First-principles data

| Compound | Symmetry | System | Method | Result |
|---|---|---|---|---|
| K₂Pb₂S₃ | No. 15 | - | r2SCAN+rVV10 | average volume per atom 31 Å³/atom |
| FeMoF₆ | No. 87 | - | r2SCAN+U | average volume per atom 15 Å³/atom |
| U2Hf | P6/mmm | - | r2SCAN meta-GGA | density ρ 17.56 g/cc; cohesive energy Ec 5.68 eV/atom; electronic DOS g(EF) 1.341 per eV per atom |
| Li₂BaRh₄Ge₂ | No. 123 | - | r2SCAN meta-GGA | average volume per atom 17 Å³/atom |
| NaCaGaH₆ | No. 7 | non-spin-polarized | r2SCAN meta-GGA | density ρ 2.26 g/cc; cohesive energy Ec 2.46 eV/atom |
| NpF₃ (neptunium trifluoride) | No. 194 | - | r2SCAN meta-GGA | magnetic moment per atom 1.0 μB/atom |
| LiNbCl₃ | No. 161 | - | r2SCAN meta-GGA | enthalpy of formation -1.5 eV/atom |
| ZrTaOsIr | No. 63 | - | DFT (PBE) | enthalpy of formation -0.6 eV/atom |
| Ni₂Te | No. 166 | - | r2SCAN meta-GGA | density ρ 7.46 g/cc; energy above the lowest-energy combination of other phases 13 meV atom⁻¹; cohesive energy Ec 3.98 eV/atom; electronic DOS g(EF) 0.60 per eV per atom |
| Sc2TcO5 | C2/m | - | HSE06 hybrid DFT | enthalpy of formation -2.9 eV/atom |
| NaSnC₈ | No. 164 | - | r2SCAN+rVV10 | average volume per atom 14 Å³/atom |
| ScReOs | No. 63 | - | r2SCAN meta-GGA | density ρ 13.88 g/cc; energy above the lowest-energy combination of other phases -29 meV atom⁻¹; cohesive energy Ec 6.99 eV/atom; electronic DOS g(EF) 0.62 per eV per atom |
| Li7GaSi2 | Amm2 | - | r2SCAN meta-GGA | magnetic moment per atom 0.0 μB/atom |
| Mn₂V₃O₈ | No. 148 | - | r2SCAN+U | enthalpy of formation -2.3 eV/atom |
| SrLaCuCoO5 | Pmm2 | - | r2SCAN meta-GGA | density ρ 6.29 g/cc; cohesive energy Ec 5.42 eV/atom |
| Cu₃Al₄ZrO₁₂ | No. 204 | - | r2SCAN meta-GGA | enthalpy of formation -2.4 eV/atom |
| SbI₃Cl₈ | No. 2 | - | r2SCAN+rVV10 | magnetic moment per atom 0.0 μB/atom |
| epsilon-tricobalt nitride | - | - | r2SCAN meta-GGA | enthalpy of formation 0.2 eV/atom |
| MgNi(CN)2 | R-3m | - | HSE06 hybrid DFT | calculated bandgap energy 0.0 eV |
| SiSBr₂ | No. 14 | - | HSE06 hybrid DFT | calculated bandgap energy 5.1 eV |
| Sc₂Os | No. 139 | - | r2SCAN meta-GGA | enthalpy of formation -0.4 eV/atom |
| FeAlO₃(OH) | No. 12 | - | r2SCAN+rVV10 | average volume per atom 8 Å³/atom |
| NiFe₃O₆ | No. 146 | - | r2SCAN+U | average volume per atom 10 Å³/atom |
| ScTi₄S₅ | No. 187 | - | r2SCAN meta-GGA | density ρ 4.26 g/cc; energy above the lowest-energy combination of other phases 51 meV atom⁻¹; cohesive energy Ec 5.45 eV/atom; electronic DOS g(EF) 0.25 per eV per atom |